First-principles data

FeB-type zirconium monogermanide(210) | r²SCAN+rVV10 | workfunction 4.18 eV
Ba3SeO6(31-1) (C2/m, no. 12) | r²SCAN+rVV10 | surface energy per unit area 0.82 J m⁻²